Within r2SCAN+U fit to orders, LiMnFeO3 (C2221) (transition: Néel) is found to have a paramagnetic Curie temperature θ_p by total-energy mapping of magnetic orders of -1363 K. Within r2SCAN, cubic Ti3N4 (Pm-3m) is found to have a ΔH_f of -1.42 eV/atom.